Computed values

clean (110) facet of W, trichloro(cyclopentadienyl)hafnium adsorbed on a full inhibitor layer of (dimethylamino)trimethylsilane (bound by SiMe3(NMe2) → SiC5H14N* + ½ H2; 2.0 per nm²), less one molecule per cell,, 1.48 nm² cell; r2SCAN+rVV10; minimum interatomic distance between Cl of the adsorbed molecule and W of the substrate surface: 2.55 Å; minimum interatomic distance between Hf of the adsorbed molecule and W of the substrate surface: 2.87 Å; z-position of the precursor Hf relative to the top heavy atom of the undisturbed layer: -2.4 Å; sum of the Bader net atomic charges over the adsorbed molecule: -0.85 e